Task: estimate the PET-OMat-S (machine-learned potential) result for neutral antisite Se on the Mo sublattice (site 1 of 3) in Mo3WSe8 (Pmm2) (relative to the pure elements, supercell of 24 atoms) (remark: doubtful: it includes the strain energy of another functional's geometry).
Answer: defect formation enthalpy ΔHf 4.76 eV

Q: What does PBEsol+D3(BJ) give for a 2D sheet of AlCl3 (aluminum trichloride) (C2/m) (3 layers thick)?
A: The calculated minimum direct band gap is 5.226 eV.

Q: What does PBE+D3 give for SnPbI6 (R3)?
A: The volume is 43.7 Å³/atom.

Q: What does DFT (PBE) give for a substitutional In impurity at the Cd site in CdMg2PAs (P3m1) (substituted fraction x = 1/6)?
A: The calculated widest DOS gap near the Fermi level EF is 0.492 eV and the calculated occupied-unoccupied gap is 0.000 eV.

Q: What does r2SCAN meta-GGA give for a substitutional O impurity at the N site (site 2 of 2) in NbZr2CN2 (Imm2) (substituted fraction x = 1/10)?
A: The unit-cell edge length a is 3.232 Å, the b is 4.575 Å, the unit-cell edge length c is 9.679 Å, the mean dopant–neighbour distance over the 6 closest atoms is 2.368 Å and the change in average atomic volume is 0.198 %.

Task: estimate the r2SCAN meta-GGA result for MoReS2Te2 (Imm2).
Answer: density of states N(E) averaged over approximately EF ± 0.4 eV 0.413 states/eV per atom

Q: What does r2SCAN+D3(BJ) give for a sheet of CdCl2 (P-4m2) (1 layer)?
A: The VBM depth below vacuum is 8.33 eV.

Task: estimate the rVV10 result for Br substituting for Te (site 4 of 4) in SnGe4STe4 (Cm) (1 in 12).
Answer: substitution energy E_sub -0.08 eV

Task: estimate the DFT (PBE) result for BiAu2Pb6Ag6Sb (Amm2).
Answer: calculated E_gap 0.00 eV

Q: What does PBE+D3(BJ) give for AlBNP (P3m1)?
A: The calculated widest DOS gap near the Fermi level EF is 0.558 eV and the calculated occupied-unoccupied gap is 0.558 eV.

Task: estimate the MACE-MPA-0 (machine-learned potential) result for the neutral La vacancy in hexagonal lanthanum(III) chloride (24-atom supercell, La-rich conditions).
Answer: defect formation enthalpy ΔHf 11.90 eV

Task: estimate the DFT (PBEsol) result for the (100) surface of rutile GeO2 (P42/mnm) (11.1 Å film).
Answer: specific surface energy 1.06 J/m^2

Q: What does EAM (force field) give for gamma′-AlCu3 (remark: doubtful: it relaxed to a cell whose proportions differ from the given one's by over 8%)?
A: The volume is 13.2 Å³/atom.

Q: What does DFT (PBEsol) give for a (100)-oriented surface of Ru2GeSi (P21) (t_film = 14.4 Å) (remark: doubtful: it includes the strain energy of another functional's geometry)?
A: The specific surface energy is 2.07 J/m^2.

Task: estimate the PBE+D3(BJ) result for a substitutional P impurity at the S site (site 3 of 3) in Sn2NbS6 (P-3m1) (substituted fraction x = 1/24).
Answer: density of states N(E) averaged over approximately EF ± 0.4 eV 0.214 states/eV per atom

Task: estimate the DFT (PBEsol) result for a (010)-oriented surface of Al6Pt2NiRu3 (Cmmm) (t_film = 19.2 Å).
Answer: work function Φ 4.92 eV